We ran HSE on CsRbTeF6 in P3 (-1% biaxial strain in the (0001) plane) and found that its theoretical band gap Eg is 6.16 eV.

We ran SCAN+rVV10 on tetragonal Ge1 Rh1 Si2 Sr1 in I4mm and found that its mean atomic volume is 18.4 Å³/atom.

When tetragonal K2 Na2 O1 Se1 in P4mm ((100) in-plane biaxial strain of -1.6%) is calculated with GGA-PBEsol, the mean atomic volume is 21.7 Å³/atom.

When SnVTe4 in P-6m2 is calculated with PBEsol+DMFT, the largest lasting magnetic moment of any d shell in the paramagnetic regime is 0.851 Bohr magnetons, the instantaneous d-shell moment (maximum over sites) is 2.022 Bohr magnetons and the QP mass enhancement is 1.536.